Simulation summary

tetragonal YCuGa6 in P4/mmm
functional: r2SCAN meta-GGA
interband ε2 (3 eV): 23
interband ε2 (5 eV): 6.3